Calculated properties

the aqueous oxidation of the Ge-Ge bond of GeH(GeH3)(OH)-GeH3 (a cluster model of germanium) by H2O2 with HF, 3 further explicit waters, etchant at 1 mol/L, its parts already together, multistep oxidation | LC-ωPBE-D3(BJ)/SMD//B3LYP-D4 (remark: this method missed its lab check; the change with temperature is unreliable; ωB97M-V's barriers for Ge and SiGe are far above those from measured etch rates) | log10 of the Eyring rate constant per bond (s⁻¹) at 80 °C and 1 M preassociated etchant -11.3
OH⁻-induced splitting of SiF$_3$-Ge(SiH$_3$)$_3$ (SiGe model cluster) at its Si–Ge bond under aqueous conditions, 3 additional explicit water molecules, 1 M etchant, associative mechanism | ωB97M-V/C-PCM//B3LYP-D4 (remark: this method missed its lab check; the change with temperature is unreliable; rough, as its top isn't a saddle; ωB97M-V's barriers for Ge and SiGe are far above those from measured etch rates) | log10 of the pseudo-first-order Eyring rate constant per bond in s⁻¹ at 80 °C and 1 mol/L etchant 5.6
In-O bond breaking in In(OH)$_2$(H$_2$O)-OSn(OH)$_3$ by aqueous HF$_2$⁻, as a cluster model of an oxide of In, Ga, Zn or Sn (IGZO, ITO and the like), 3 extra explicit H2O, [etchant] = 1 M, incoming ligand coordinates to the metal first | LC-ωPBE-D3(BJ)/SMD//B3LYP-D4 (remark: this method missed its lab check; the change with temperature is unreliable; the metal has fewer neighbors than in many solids, so may react far more easily than its film; the metal may hold too few waters; ωB97M-V's barriers on metals are below measured ones; forms with a further bridge, which can be much lower, were left out) | log10 of the pseudo-first-order Eyring rate constant per bond in s⁻¹ at 80 °C and 1 mol/L etchant 5.0
breaking of the Si-O bond in a cluster model of SiO$_2$, SiF$_3$-OSiH$_3$, on reaction with H$_3$PO$_4$ in the aqueous phase, 2 additional explicit water molecules, 1 M etchant, associative mechanism | LC-ωPBE-D3(BJ)/SMD//B3LYP-D4 (remark: this method missed its lab check; the change with temperature is unreliable) | log10 of the pseudo-first-order Eyring rate constant per bond in s⁻¹ at 80 °C and 1 mol/L etchant 4.1 | log10 of the pseudo-first-order Eyring rate constant per bond in s⁻¹ at 160 °C and 1 mol/L etchant 4.0
oxidation of the Si–C bond in Si(OH)F$_2$-CH$_3$ (a cluster model of a low-k organosilicate dielectric) by aqueous H$_2$O$_2$, extra explicit H2O: 3, etchant: 1 mol/L, reaction type: multistep oxidation | DLPNO-CCSD(T)/CBS//B3LYP-D4 plus ωB97M-V/SMD solvation (remark: this method missed its lab check; the change with temperature is unreliable) | log10 of the pseudo-first-order Eyring rate constant per bond in s⁻¹ at 80 °C and 1 mol/L etchant -9.8
OH⁻-induced splitting of Si(GeH$_3$)(OH)F-GeH$_3$ (SiGe model cluster) at its Si–Ge bond under aqueous conditions, 3 additional explicit water molecules, 1 M etchant, associative mechanism | r²SCAN-D4/SMD//B3LYP-D4 (remark: this method missed its lab check; the change with temperature is unreliable; ωB97M-V's barriers for Ge and SiGe are far above those from measured etch rates) | log10 of the pseudo-first-order Eyring rate constant per bond in s⁻¹ at 80 °C and 1 mol/L etchant 6.8
acid hydrolysis of the Si–O bond in the SiO$_2$ cluster model SiF$_3$-OSiH$_3$ by aqueous H$_3$O⁺, 6 additional explicit water molecules, 1 M etchant, associative mechanism | r²SCAN-D4/SMD//B3LYP-D4 (remark: this method missed its lab check; the change with temperature is unreliable; rough, as its top isn't a saddle; probably too high, as the hydronium must stay beside the bond) | log10 of the pseudo-first-order Eyring rate constant per bond in s⁻¹ at 80 °C and 1 mol/L etchant 5.9 | log10 of the pseudo-first-order Eyring rate constant per bond in s⁻¹ at 160 °C and 1 mol/L etchant 5.4
the aqueous cleavage of the Si-N bond of Si(OH)3-NHSiH3 (a cluster model of silicon nitride) by OH⁻, 2 further explicit waters, etchant at 1 mol/L, associative path | r²SCAN-D4/SMD//B3LYP-D4 (remark: this method missed its lab check; the change with temperature is unreliable; ωB97M-V's Si-N barriers are far below those from measured etch rates) | log10 of the pseudo-first-order Eyring rate constant per bond in s⁻¹ at 80 °C and 1 mol/L etchant 5.2
breaking of the Si-P bond of SiF$_3$-PH$_2$ by H2O in water, with SiF$_3$-PH$_2$ as a cluster model of P-doped silicon, model with 3 extra explicit waters, reacting associatively in pure water | r²SCAN-D4/SMD//B3LYP-D4 (remark: this method missed its lab check; the change with temperature is unreliable) | log₁₀(k$_{TST}$/s⁻¹) per bond (pure H₂O, 80 °C) 7.5 | log₁₀(k$_{TST}$/s⁻¹) per bond (pure H₂O, 160 °C) 6.9
aqueous cleavage of the Ge-Ge bond of Ge(GeH$_3$)$_3$-GeH$_3$ (a cluster model of germanium) by acid hydrolysis with H$_3$O⁺, 3 extra explicit H2O, [etchant] = 1 M, direct route, no adduct | PBE0-D3(BJ)/SMD//B3LYP-D4 (remark: this method missed its lab check; the change with temperature is unreliable; ωB97M-V's barriers for Ge and SiGe are far above those from measured etch rates) | log10 of the pseudo-first-order Eyring rate constant per bond in s⁻¹ at 80 °C and 1 mol/L etchant -16.6 | log10 of the pseudo-first-order Eyring rate constant per bond in s⁻¹ at 160 °C and 1 mol/L etchant -12.7
the aqueous cleavage of the Si-O bond of Si(OH)3-OH by OH⁻, 2 further explicit waters, etchant at 1 mol/L, associative path | DLPNO-CCSD(T)/CBS//B3LYP-D4 plus ωB97M-V/SMD solvation (remark: this method missed its lab check; the change with temperature is unreliable) | log10 of the pseudo-first-order Eyring rate constant per bond in s⁻¹ at 80 °C and 1 mol/L etchant 5.6
the aqueous cleavage of the Ga-O bond of Ga(OH)2(H2O)-OIn(OH)2(H2O) (a cluster model of an oxide of In, Ga, Zn or Sn, such as IGZO or ITO) by oxalic acid, 3 further explicit waters, etchant at 1 mol/L, a path on which the metal first binds the new group | ωB97M-V/C-PCM//B3LYP-D4 (remark: this method missed its lab check; the change with temperature is unreliable; the metal has fewer neighbors than in many solids, so may react far more easily than its film; the metal may hold too few waters; ωB97M-V's barriers on metals are below measured ones; forms with a further bridge, which can be much lower, were left out) | log10 of the pseudo-first-order Eyring rate constant per bond in s⁻¹ at 80 °C and 1 mol/L etchant 5.5
breaking of the Ti-O bond in a cluster model of TiO$_2$, TiF$_3$-OTi(OH)$_3$, on reaction with HCl in the aqueous phase, pathway with the new ligand coordinating to the metal first, 3 additional explicit waters, preformed etchant complex at 1 mol/L | LC-ωPBE-D3(BJ)/SMD//B3LYP-D4 (remark: this method missed its lab check; the change with temperature is unreliable; the metal has fewer neighbors than in many solids, so may react far more easily than its film; the metal may hold too few waters; ωB97M-V's barriers on metals are below measured ones; forms with a further bridge, which can be much lower, were left out) | log10 of the Eyring rate constant per bond (s⁻¹) at 80 °C and 1 M preassociated etchant 3.5
F⁻-induced Si–N bond scission in Si(NH$_2$)$_2$(OH)-NHSiH$_3$ (a cluster representing silicon nitride) in water, no further explicit solvent waters, etchant at 1 M, associative pathway | DLPNO-CCSD(T)/CBS//B3LYP-D4 plus ωB97M-V/SMD solvation (remark: this method missed its lab check; the change with temperature is unreliable; with so few waters the barrier may be far off; ωB97M-V's Si-N barriers are far below those from measured etch rates) | log10 of the pseudo-first-order Eyring rate constant per bond in s⁻¹ at 80 °C and 1 mol/L etchant 2.3
breaking of the Si-O bond in a cluster model of SiO$_2$, Si(OH)$_2$F-OSi(OH)$_3$, on reaction with H$_3$PO$_4$ in the aqueous phase, 2 additional explicit water molecules, 1 M etchant, associative mechanism | ωB97M-V/C-PCM//B3LYP-D4 (remark: this method missed its lab check; the change with temperature is unreliable) | log10 of the pseudo-first-order Eyring rate constant per bond in s⁻¹ at 80 °C and 1 mol/L etchant 4.1 | log10 of the pseudo-first-order Eyring rate constant per bond in s⁻¹ at 160 °C and 1 mol/L etchant 3.7
Ge-Ge bond cleavage in GeH$_2$(GeH$_3$)-GeH$_3$ (a cluster model of germanium) by OH⁻ in aqueous solution, 1 extra explicit H2O, etchant concentration 1 mol/L, direct, adduct-free | PBE0-D3(BJ)/SMD//B3LYP-D4 (remark: this method missed its lab check; the change with temperature is unreliable; with so few waters the barrier may be far off; ωB97M-V's barriers for Ge and SiGe are far above those from measured etch rates) | log10 of the pseudo-first-order Eyring rate constant per bond in s⁻¹ at 80 °C and 1 mol/L etchant -1.2
Ge-Ge bond cleavage in Ge(OH)$_2$F-GeH$_3$ (a cluster model of germanium) by HF$_2$⁻ in aqueous solution, 3 additional explicit water molecules, 1 M etchant, associative mechanism | LC-ωPBE-D3(BJ)/SMD//B3LYP-D4 (remark: this method missed its lab check; the change with temperature is unreliable; B3LYP-D4 and ωB97M-V disagree, so the saddle may be misplaced; ωB97M-V's barriers for Ge and SiGe are far above those from measured etch rates) | log10 of the pseudo-first-order Eyring rate constant per bond in s⁻¹ at 80 °C and 1 mol/L etchant -11.7
aqueous cleavage of the Ge-H bond of GeH$_3$-H by HF$_2$⁻ with NH$_4$⁺, with 3 extra waters treated explicitly, 1 mol L⁻¹ preassembled etchant, direct pathway involving no adduct | DLPNO-CCSD(T)/CBS//B3LYP-D4 plus ωB97M-V/SMD solvation (remark: this method missed its lab check; the change with temperature is unreliable; ωB97M-V's barriers for Ge and SiGe are far above those from measured etch rates) | log10 of the Eyring rate constant per bond (s⁻¹) at 80 °C and 1 M preassociated etchant -9.6
acid hydrolysis of the Mo–O bond in the MoO$_3$ cluster model MoO$_2$(OH)-OMoO$_2$OH by aqueous H$_3$O⁺, 1 extra explicit H2O, 1 M etchant, hydrolysis | r²SCAN-D4/SMD//B3LYP-D4 (remark: this method missed its lab check; the change with temperature is unreliable; rough, as its top isn't a saddle; the metal has fewer neighbors than in many solids, so may react far more easily than its film; the metal may hold too few waters; with so few waters the barrier may be far off; ωB97M-V's barriers on metals are below measured ones; forms with a further bridge, which can be much lower, were left out) | log10 of the pseudo-first-order Eyring rate constant per bond in s⁻¹ at 80 °C and 1 mol/L etchant 3.6 | log10 of the pseudo-first-order Eyring rate constant per bond in s⁻¹ at 160 °C and 1 mol/L etchant 3.7
aqueous Si–N bond cleavage in SiH(OH)$_2$-NHSiH$_3$ (Si3N4 cluster model) by H2O with the assistance of NH$_3$, 3 additional explicit water molecules, 1 M etchant, associative mechanism | ωB97M-V/C-PCM//B3LYP-D4 (remark: this method missed its lab check; the change with temperature is unreliable; ωB97M-V's Si-N barriers are far below those from measured etch rates) | log10 of the pseudo-first-order Eyring rate constant per bond in s⁻¹ at 80 °C and 1 mol/L etchant 2.1
the aqueous cleavage of the Ti-N bond of Ti(OH)3-NHTi(OH)3 (a cluster model of the oxidised surface of a nitride of Ti) by H2O2 (keeping its O-O bond), 3 further explicit waters, etchant at 1 mol/L, a path on which the metal first binds the new group | LC-ωPBE-D3(BJ)/SMD//B3LYP-D4 (remark: this method missed its lab check; the change with temperature is unreliable; the metal has fewer neighbors than in many solids, so may react far more easily than its film; the metal may hold too few waters; ωB97M-V's barriers on metals are below measured ones; forms with a further bridge, which can be much lower, were left out) | log10 of the pseudo-first-order Eyring rate constant per bond in s⁻¹ at 80 °C and 1 mol/L etchant 7.6
OH⁻-induced Si–Si cleavage of Si(SiH$_3$)F$_2$-SiH$_3$ in water (cluster model for Si), 4 additional explicit water molecules, 1 M etchant, associative mechanism | DLPNO-CCSD(T)/CBS//B3LYP-D4 plus ωB97M-V/SMD solvation (remark: this method missed its lab check; the change with temperature is unreliable) | log10 of the pseudo-first-order Eyring rate constant per bond in s⁻¹ at 80 °C and 1 mol/L etchant 6.7
reaction of Sn(OH)$_3$-OSn(OH)$_2$CH$_3$ with OH⁻ in water breaking the Sn-O bond (cluster model of a tin-oxo resist), 3 additional explicit water molecules, 1 M etchant, hydrolysis | PBE0-D3(BJ)/SMD//B3LYP-D4 (remark: this method missed its lab check; the change with temperature is unreliable; the metal has fewer neighbors than in many solids, so may react far more easily than its film; the metal may hold too few waters; ωB97M-V's barriers on metals are below measured ones; forms with a further bridge, which can be much lower, were left out) | log10 of the pseudo-first-order Eyring rate constant per bond in s⁻¹ at 80 °C and 1 mol/L etchant 7.8
breaking of the Sn-O bond in a cluster model of SnO$_2$, Sn(OH)F$_2$-OSn(OH)$_3$, on reaction with HCl in the aqueous phase, pathway with the new ligand coordinating to the metal first, 3 additional explicit waters, preformed etchant complex at 1 mol/L | PBE0-D3(BJ)/SMD//B3LYP-D4 (remark: this method missed its lab check; the change with temperature is unreliable; the metal has fewer neighbors than in many solids, so may react far more easily than its film; the metal may hold too few waters; ωB97M-V's barriers on metals are below measured ones; forms with a further bridge, which can be much lower, were left out) | log10 of the Eyring rate constant per bond (s⁻¹) at 80 °C and 1 M preassociated etchant 4.5
Si(SiH$_3$)$_3$-H + HOCl reaction (aqueous Si-H oxidation, cluster model of Si), extra explicit H2O: 3, etchant: 1 mol/L, mechanism: one-step oxidation | DLPNO-CCSD(T)/CBS//B3LYP-D4 plus ωB97M-V/SMD solvation (remark: this method missed its lab check; the change with temperature is unreliable; another saddle is lower in this method; only the oxidant's O transfer was searched, and its Cl transfer may be much faster) | log10 of the pseudo-first-order Eyring rate constant per bond in s⁻¹ at 80 °C and 1 mol/L etchant -8.9
cleavage of the Si–O bond of Si(OH)F$_2$-OH by HF in the presence of H$_3$O⁺ in water, associative mechanism, 3 additional explicit waters, preformed etchant complex at 1 mol/L | PBE0-D3(BJ)/SMD//B3LYP-D4 (remark: this method missed its lab check) | log10 of the Eyring rate constant per bond (s⁻¹) at 25 °C and 1 M preassociated etchant 4.4
acid hydrolysis of the Ti–O bond in the TiO$_2$ cluster model TiF$_3$-OTi(OH)$_3$ by aqueous H$_3$O⁺, 3 additional explicit water molecules, 1 M etchant, hydrolysis | ωB97M-V/C-PCM//B3LYP-D4 (remark: this method missed its lab check; the change with temperature is unreliable; the metal has fewer neighbors than in many solids, so may react far more easily than its film; the metal may hold too few waters; ωB97M-V's barriers on metals are below measured ones; forms with a further bridge, which can be much lower, were left out) | log10 of the pseudo-first-order Eyring rate constant per bond in s⁻¹ at 80 °C and 1 mol/L etchant 2.2 | log10 of the pseudo-first-order Eyring rate constant per bond in s⁻¹ at 160 °C and 1 mol/L etchant 4.2
the aqueous cleavage of the Si-H bond of Si(SiH3)3-H (a cluster model of silicon) by HF, 2 further explicit waters, etchant at 1 mol/L, associative path | ωB97M-V/C-PCM//B3LYP-D4 (remark: this method missed its lab check; the change with temperature is unreliable) | log10 of the pseudo-first-order Eyring rate constant per bond in s⁻¹ at 80 °C and 1 mol/L etchant -10.4
H$_3$PO$_4$-aided aqueous reaction of water with the SiGe model cluster SiH(GeH$_3$)$_2$-OH that breaks the Si–O bond, 3 additional explicit water molecules, 1 M etchant, associative mechanism | ωB97M-V/C-PCM//B3LYP-D4 (remark: this method missed its lab check; the change with temperature is unreliable) | log10 of the pseudo-first-order Eyring rate constant per bond in s⁻¹ at 80 °C and 1 mol/L etchant 0.1 | log10 of the pseudo-first-order Eyring rate constant per bond in s⁻¹ at 160 °C and 1 mol/L etchant 0.6
HF$_2$⁻-induced Si–Si cleavage of Si(SiH$_3$)F$_2$-SiH$_3$ in water (cluster model for Si), 2 additional explicit water molecules, 1 M etchant, associative mechanism | PBE0-D3(BJ)/SMD//B3LYP-D4 (remark: this method missed its lab check; the change with temperature is unreliable) | log10 of the pseudo-first-order Eyring rate constant per bond in s⁻¹ at 80 °C and 1 mol/L etchant 1.9
Si-O scission by OH⁻(aq) in SiF$_3$-OTi(OH)$_3$ (Ti silicate cluster), 3 additional explicit water molecules, 1 M etchant, associative mechanism | ωB97M-V/C-PCM//B3LYP-D4 (remark: this method missed its lab check; the change with temperature is unreliable; the metal has fewer neighbors than in many solids, so may react far more easily than its film; the metal may hold too few waters; forms with a further bridge, which can be much lower, were left out) | log10 of the pseudo-first-order Eyring rate constant per bond in s⁻¹ at 80 °C and 1 mol/L etchant 4.6
aqueous-phase scission of the Si-O linkage by H$_3$PO$_4$ in the Si(CH$_3$)(OH)$_2$-OSiH$_3$ cluster representing a low-κ SiCOH dielectric, 6 additional explicit water molecules, 1 M etchant, associative mechanism | ωB97M-V/C-PCM//B3LYP-D4 (remark: this method missed its lab check; the change with temperature is unreliable) | log10 of the pseudo-first-order Eyring rate constant per bond in s⁻¹ at 80 °C and 1 mol/L etchant -0.1 | log10 of the pseudo-first-order Eyring rate constant per bond in s⁻¹ at 160 °C and 1 mol/L etchant 0.4